DFT results

Compound & Space group & System & Method & Remark & Result \\
\hline
gas-phase dissociative electron attachment e⁻ + AcOtBu → CH3C(O)OC(CH3)2⁻ + CH3 & - & parent molecule: tert-butyl acetate & r2SCAN-D4//ωB97X-D3(BJ) & not checked against measurements & thermochemical threshold at 0 K 2.96 eV \\
amorphous ZrSiO4 & - & reaction Si-O + H2O → Si-OH + H-O of one molecule with one Si-O bond, at one 1.64 Å bond picked for a low transition state, with the attacked Si bonded to 4 O, and the leaving O to 1 Si and 2 Zr at angles of 100° and 137° to the bond & r2SCAN+rVV10 & this method missed its lab check on reaction energies; a learned potential made the glass; other bonds change too; the search is unsure in glasses with a metal; the attacked bond doesn't fully break & Δ$_r$G at 25 °C and gas partial pressures of 1 bar each 0.00 eV; Δ$_r$G at 400 °C and gas partial pressures of 1 bar each 0.61 eV; Δ$_r$G at 900 °C and gas partial pressures of 1 bar each 1.38 eV \\
aqueous wet-etch step in which two HF together break the Si-O bond of the SiO$_2$ model Si(OH)F$_2$-OSiH$_3$ & - & 3 further explicit waters, etchant at 1 mol/L, its parts already together, associative path & LC-ωPBE-D3(BJ)/SMD//B3LYP-D4 & this method missed its lab check & maximum Gibbs energy rise from the reactants or any minimum to a later transition state at 25 °C 39.6 kJ mol⁻¹; log10 of the Eyring rate constant per bond (s⁻¹) at 25 °C and 1 M preassociated etchant 5.9 \\
c-silicon & - & Nb interstitial defect, charge 0, spin 1/2, about C3v symmetry, nucleus: Si with 4 Si at 2.31 to 2.40 Å and 1 Nb at 2.52 Å, 2.52 Å from the atom with the most spin & HSE & sensitive to the k-mesh & ∫(ρ↑ − ρ↓) dV over the atom's Voronoi cell 0.014 electrons; s-orbital spin population in the atom's PAW sphere -0.003 electrons; site-projected net spin of p character (PAW sphere) -0.014 electrons; d-projected spin magnetization within the atom's PAW sphere 0.014 electrons \\
isolated neutral Na–Hf atom pair & - & lowest electronic state found, classical scattering by the repulsive part of the potential, by centre-of-mass energy & scalar-relativistic ωB97M-V & not checked against measurements & σ$_m$ at 100 eV 3.60 Å²; σ$_m$ at 300 eV 2.07 Å²; σ$_m$ at 1000 eV 1.07 Å²; σ$_m$ at 3000 eV 0.536 Å² \\
an isolated pair of neutral Ge and Nb atoms & - & lowest electronic state found, relative to the separate atoms & scalar-relativistic Hartree-Fock & not checked against measurements & pair interaction energy at an interatomic distance of 2.2 Å 0.141 eV \\
HF on the bare GaP(110) surface & - & coverage 0.80 per nm², intact & r2SCAN+rVV10 & - & adsorption-induced deformation energy of the surface 0.11 eV; adsorbate strain energy (distortion/interaction analysis) 0.08 eV; interaction energy (E$_{int}$) of the distorted fragments, adsorbate and surface -0.86 eV; E$_c$^nl contribution to E$_{ads}$ -0.08 eV; ΔZPE_ads 0.04 eV; maximum adsorbate vibrational wavenumber (harmonic approximation) 2916 cm-1 \\
a-InGaZnO$_4$ at a low density of 4.75 g/cm³ & - & hydroxyl's H at interstitial H (charge +1) & r²SCAN & such values missed their lab check, which had only other elements; a learned potential made the glass; some sites aren't minima in HSE06; some sites include a lasting rearrangement of the glass & absolute ²H quadrupole coupling constant C_Q, averaged over 32 sites 0.254 MHz; unsigned quadrupolar coupling C_Q of the ²H nucleus, lowest value among 32 sites 0.116 MHz; magnitude of the ²H NQCC C_Q, highest of 32 sites 0.312 MHz; standard deviation (1σ) of the magnitude of the ²H quadrupolar coupling constant C_Q over 32 sites 0.049 MHz; mean abs(C_Q) for ²H over the 4 sites whose O is coordinated to 1 Ga + 1 Zn 0.243 MHz; size of the quadrupole coupling C_Q of ²H (mean over the 4 sites where its O is bonded to 2 In) 0.288 MHz \\
β-phase Si$_3$N$_4$(0001) with 6.0 nm⁻² OH and 6.0 nm⁻² NH, with 6.0 nm⁻² OH exchanged for Cl & - & reaction OH(surface) + 1/2 Cl2(g) → Cl(surface) + 1/2 O2(g) + 1/2 H2(g), 1.50 nm² cell & HSE06//r2SCAN+rVV10 & not checked against measurements; the starting surface has a lower form & mean energy of reaction for building up this coverage from zero 1.91 eV \\
scandium trialuminide & Pm$\bar{3}$m, #221 & Ta incorporated on the Sc sublattice & r²SCAN & not checked against measurements & dissolution energy of Ta with elemental bulk Ta and Sc as reference states 1.06 eV \\
freestanding HfO$_2$ membrane with (100) faces and 12 cation layers, derived from the tetragonal P42/nmc polymorph & - & indexed on a 3.6 × 3.6 × 5.2 Å cell, bare & PBEsol on r2SCAN+rVV10 geometries & not checked against measurements & polymorph energy of the bulk from which the slab was cut, measured from the monoclinic (P21/c) bulk 134.8 meV per cation \\
gas-phase reaction RuO4 + B(OH)(OSiH3)2 → RuO3(OB(OSiH3)2)(OH) & - & second reactant: a molecular model of boron's hydroxyl; surface modeled: silica & ωB97X-D3(BJ) & a species has a lower, rearranged form & reaction entropy change ΔS at 298 K and a pressure of 1 bar -156.9 J/(mol K); change in zero-point energy on reaction 3.9 kJ mol⁻¹ \\
Mo(CH3C(CH2)(CH3)N)((CH3)3CN)(N(CH3)2)2 adsorbed on Mo(111) & - & - & rev-vdW-DF2 & - & largest C-N bond length inside the adsorbate 1.52 Å \\
adsorbed Si$_3$H$_8$ on Si-terminated tetragonal WSi$_2$(112) & - & - & r2SCAN+rVV10//rev-vdW-DF2 & the same calculation in rev-vdW-DF2 missed its lab check & surface binding energy of the adsorbate, E$_b$ (negative if bound) -0.52 eV; formation energy with SiH$_4$(g) and H$_2$(g) as reference states -0.34 eV \\
bare Cu(111) & - & bis(ethylcyclopentadienyl)ruthenium adsorbed on a full inhibitor layer of pyrrole (bound by pyrrole → C4H4N* + ½ H2; 4.0 per nm²), less one molecule per cell,, 1.48 nm² cell, gas at 10 Pa & transition-state theory on r2SCAN+rVV10 & not checked against measurements; with estimated vibrations & log10 of the fractional coverage of physisorbed or chemisorbed intact molecules in equilibrium with the gas at 250 °C, not counting reactions -4.5 \\
unsupported (11$\bar{2}$0) slab of corundum-type α-Al$_2$O$_3$ (space group R$\bar{3}$c) containing 6 cation layers & - & indexed on a 4.8 × 4.8 × 13.0 Å cell, with 2 HF taken up on each face per 36 Å² cell & PBEsol on r2SCAN+rVV10 geometries & not checked against measurements & E$_{surf}$ (mean of both faces, relative to the crystal and free HF at 0 K) 0.0 J/m2; total energy referenced to the bulk alpha phase (corundum structure, R$\bar{3}$c) and isolated HF molecules (T = 0 K) -4.0 meV per cation; adsorption energy per HF relative to the bare film (negative if favorable) -2.416 eV \\
elementary step CH$_3$N(C)CHCN(CH)CH$_3$* + * → CH$_3$N(C)CHCN(C)CH$_3$* + H* on Co(0001) & - & - & optB88-vdW//rev-vdW-DF2 & the same calculation in rev-vdW-DF2 missed its lab check & activation energy (E$_a$) relative to the adsorbed reactant state 0.30 eV \\
Cl atom elimination from WFCl$_4$ upon gas-phase electron capture to leave the WFCl$_3$⁻ anion & - & - & r2SCAN-D4//ωB97X-D3(BJ) & not checked against measurements & thermochemical threshold at 0 K 1.18 eV \\
rutile TiO2 with 2 Al for Ti and 1 O vacancy in 8 formula units & - & lowest arrangement found, (110) film strained 50% of the way to the lattice of MoO2, space group Cm, the ideal rutile cell's axes a ≤ b & r2SCAN+rVV10 & not checked against measurements & lattice parameter a 4.626 Å; b 4.626 Å; c-axis lattice constant 2.868 Å; V/Z 30.69 Å^3; maximum deviation of the cell angles from 90° 0.5 ° \\
WOI$_3$ on the (110) surface of tungsten & - & - & rev-vdW-DF2 & some starts fell apart, so it may be short-lived & shortest adsorbate-surface W-W bond length 2.49 Å; shortest I–W bond length between adsorbate and surface 2.79 Å; shortest O–W bond length between adsorbate and surface 1.95 Å; largest W-I bond length inside the adsorbate 3.02 Å; d(W–O) in the adsorbate 1.91 Å \\
the gas-phase reaction Ru(tmm)(CO)3 → Ru(CO)3 + tmm & - & tmm: trimethylenemethane & CCSD(T)//PBE0-D3(BJ) & not checked against measurements; a species has a lower, rearranged form & molar reaction enthalpy at 298 K 459.6 kJ mol⁻¹ \\
a-In–Ga–Zn–O with cation ratio In:Ga:Zn = 3:1:1 & - & Zn atom (bonded to 4 O; 3.71 Å from the defect) at an O vacancy holding two H (charge +2; as one H on metal and a hydroxyl; the missing O was bonded to 3 In and 1 Ga; nearest metals Ga at 1.7 Å, In at 2.3 Å, In at 2.6 Å, In at 2.9 Å and In at 3.3 Å) & r²SCAN & not checked against measurements; a learned potential made the glass; without the cell's charged background, about 0.2 eV higher per unit of positive charge; with the core hole its sign may differ & Zn 1s BE shift (initial state only) vs. mean Zn BE of the defect-free film 0.44 eV; defect-induced initial-state shift in the Zn 1s binding energy of the same atom 0.56 eV \\
bare (0001) face of ruthenium & - & reaction Ru(tmm)(CO)3 → Ru(tmm)(CO)2* + CO* (Ru(tmm)(CO)3 = tricarbonyl(trimethylenemethane)ruthenium) at a full inhibitor layer of C6H6 (bound by C6H6 → C6H6*; 2.5 per nm²), 1.57 nm² cell, gas at 10 Pa & transition-state theory on optB88-vdW//r2SCAN+rVV10 & not checked against measurements; from a constrained structure, not a true saddle; includes a rearrangement of the surface; the inhibitors move aside, over an unknown barrier; the top may be a constrained point on the way into the layer; with estimated vibrations & base-10 logarithm of the per-site net rate in s⁻¹ at 150 °C, assuming no competing reactions -9.1; base-10 logarithm of the per-site net rate in s⁻¹ at 250 °C, assuming no competing reactions -7.6; base-10 logarithm of the per-site net rate in s⁻¹ at 350 °C, assuming no competing reactions -6.4 \\
4H-silicon carbide & - & As incorporated on the Si sublattice complexed with an O interstitial defect, 4H polytype, charge 0, spin 1/2, on the quasi-cubic site of Si, about C1 symmetry, nucleus: C with 4 Si at 1.88 to 1.90 Å, 3.6 Å from the atom with the most spin & DD-PBE0 on HSE06 geometries & this charge is never the stable one; probably depends on the cell's size & carbon-13 contact hyperfine coupling 32.6 MHz; anisotropic ¹³C HFC A$_{aniso}$ (A∥ = A$_{iso}$ + 2A_aniso) 0.26 MHz; ∫(ρ↑ − ρ↓) dV over the atom's Voronoi cell 0.006 electrons \\
one tantalum atom on an unsupported GaSe monolayer with one selenium vacancy on the upper side & - & where it lands from above & r2SCAN+rVV10 & the atom pulls one of the sheet's from its place & Bader charge on the Ta atom 0.87 e; Hirshfeld spin population of Ta, N↑ − N↓ 0.90 μ_B; N↑ − N↓ 1 μ_B; shortest Ta–Ga interatomic distance 2.53 Å; shortest Ta–Se interatomic distance 2.70 Å \\
homogeneous gas reaction in which GaF$_3$ and Al(CH$_3$)$_3$ swap ligands to yield Ga(CH$_3$)F$_2$ and Al(CH$_3$)$_2$F & - & - & r2SCAN-D4//ωB97X-D3(BJ) & not checked against measurements & ΔH of reaction at 298 K -142.8 kJ mol⁻¹ \\
the aqueous equilibrium C3H5N2⁺ ⇌ C3H4N2 + H⁺ & - & ligand, in any protonation state: imidazole & ωB97M-V/SMD//B3LYP-D4 with no outer waters and a literature proton hydration energy & this method missed its lab check; the method's mean absolute error on like measurements is 3.0 log units & pK_a at 25 °C 4.2; standard free energy of reaction (ΔG°_r, 25 °C) 24.1 kJ mol⁻¹ \\
gas-phase reaction Al(NEt2)3 → Al(NHEt)(NEt2)2 + C2H4 & - & - & CCSD(T)//PBE0-D3(BJ) & not checked against measurements & enthalpy change of the reaction at 298 K 68.6 kJ mol⁻¹ \\
amorphous GaZnO_x (Ga/Zn = 1/2) & - & O atom (bonded to 2 Ga and 2 Zn at 1.87 to 2.21 Å), defect-free, quenched sample 2 & HSE06 on r2SCAN geometries & such values missed their lab check; a learned potential made the glass & ¹⁷O C_Q 1.64 MHz \\
amorphous GaZnO_x (Ga/Zn = 1/5) & - & Zn atom (neighbours O at 1.91, 1.95 and 2.01 Å; H at 1.66 Å; nearest metal Ga at 2.76 Å; 1.5 Å from the defect) at an O vacancy holding one H (charge +1; as H on metal; the missing O was bonded to 1 Ga and 3 Zn; nearest metals Zn at 1.5 Å, Zn at 2.1 Å, Zn at 2.1 Å, Ga at 2.4 Å and Zn at 3.4 Å) & LAK on r2SCAN geometries & such values missed their lab check; a learned potential made the glass & ⁶⁷Zn quadrupolar coupling constant C_Q 16.3 MHz; quadrupolar asymmetry parameter η$_Q$ 0.75 \\
the gas-phase reaction La(SMe)3 → La(SMe)2 + SMe & - & - & a collision-limit estimate on CCSD(T)//PBE0-D3(BJ) & not checked against measurements & upper bound on log10(k∞/s⁻¹) at 200 °C -21.5; upper bound on log10(k∞/s⁻¹) at 300 °C -14.3; upper bound on log10(k∞/s⁻¹) at 400 °C -9.2 \\
gaseous GaO(OH) & - & name: hydroxooxogallium & ωB97X-D3(BJ) & - & charge on the Ga atom from Hirshfeld population analysis (HPA) 0.69 e; Hirshfeld (stockholder) charge of the terminal O directly attached to the central Ga -0.51 e; total Hirshfeld charge on the hydroxido ligand -0.18 e \\